Simulation summary

Formula & Symmetry & Case & Method & Calculated VBM–CBM gap [eV] \\
\hline
hexagonal Mo₃Ru₅(112̄0) slab & #187 & film 6.8 angstroms in thickness & HSE06 & 0.00 \\
orthorhombic ordered Mo₀.₅W₀.₅PtPd & #25 & - & PBEsol & 0.00 \\
monoclinic SrAl₂TiO₆(001) slab & #15 & film 8.3 angstroms in thickness & PBEsol & 2.54 \\
Bi₂InSbTe₆ & - & (010)-cut slab, ~10 Å thick, indexed on the ordered crystal's axes & HISS & 0.00 \\
tetragonal Ti₄Nb₄Rh(110) slab & #139 & film 13.6 angstroms in thickness & HSE06 & 0.00 \\
Ag2GeSTe2 & Cmc21 & (100) surface, 19.5 Å film & HSEsol & 0.97 \\
EuTiO₃Cl & - & (100)-cut slab, film thickness ~9 Å & PBEsol & 0.00 \\
MgCd2ZnS4 & R3m & (11-20) surface, 4.0 Å film & GAM & 2.40 \\